Computed values

interstitial O in amorphous InGaZnO4 (cooled at 270 K/ps), charge -1, with O bonded to In at 2.14 Å, In at 2.19 Å by r2SCAN meta-GGA (remark: a learned potential made the glass; a lower form of another sort isn't counted) -> Bader charge of that O -0.79 e
O_i in a-Ga2O3, Q = -1, O coordination: 3 × Ga at 1.99, 2.02, 2.16 Å by r2SCAN meta-GGA (remark: a learned potential made the glass) -> Bader charge of that O -0.93 e
amorphous indium zinc oxide (In:Zn = 5:1 in atomic ratio) with interstitial oxygen, charge -1, with O bonded to Zn at 2.03 Å, In at 2.31 Å, In at 2.32 Å, In at 2.41 Å by r2SCAN meta-GGA (remark: a learned potential made the glass) -> Bader charge of that O -1.14 e
interstitial O in a non-crystalline In-Ga-Zn mixed oxide (In:Ga:Zn = 3:1:1 by moles of metal), charge -1, with O bonded to Ga at 1.86 Å, In at 2.10 Å, Zn at 2.12 Å by r2SCAN meta-GGA (remark: a learned potential made the glass) -> Bader charge of that O -1.21 e
interstitial O in a non-crystalline In-Ga-Zn mixed oxide (In:Ga:Zn = 1:3:6 by moles of metal), charge -1, with O bonded to Zn at 1.98 Å, Ga at 2.01 Å, Zn at 2.16 Å by r2SCAN meta-GGA (remark: a learned potential made the glass) -> Bader charge of that O -0.97 e
interstitial O in a non-crystalline In-Ga-Zn mixed oxide (In:Ga:Zn = 1:1:2 by moles of metal), Q = -1, O coordination: 3 × In at 2.14, 2.17, 2.44 Å by r2SCAN meta-GGA (remark: a learned potential made the glass) -> Bader charge of that O -0.95 e
amorphous indium zinc oxide (In:Zn = 1:5 in atomic ratio) with interstitial oxygen, charge -1, with O bonded to Zn at 2.09 Å, Zn at 2.17 Å, In at 2.21 Å, In at 2.21 Å by r2SCAN meta-GGA (remark: a learned potential made the glass) -> Bader charge of that O -1.07 e